r²SCAN run on GeTcO4 (P2_1/c, #14) finished: shear modulus = 112 GPa, Young's modulus = 291 GPa
r²SCAN run on ScYF6 (Fm-3m, #225) finished: shear modulus = 36 GPa, Young's modulus = 94 GPa
r²SCAN run on MnV3Hf2H2 (C2/m, #12) finished: shear modulus = 75 GPa, Young's modulus = 189 GPa
r²SCAN run on Rh4Mn3O11H (P-6m2, #187) finished: shear modulus = 78 GPa, Young's modulus = 210 GPa
r2SCAN+rVV10 run on NaHg4SbTe3 (R3) finished: shear modulus = 12 GPa, Young's modulus = 31 GPa
r2SCAN+rVV10 run on Cd3Tl2Te4 (C2/c, #15) finished: shear modulus = 10.3 GPa, Young's modulus = 27.3 GPa
PBEsol run on TaTiB2N (P3m1, #156) finished: shear modulus = 234.5 GPa, Young's modulus = 558 GPa
PBEsol run on Ga3Ni8Ti5 (Pm-3m, #221) finished: shear modulus = 48 GPa, Young's modulus = 133 GPa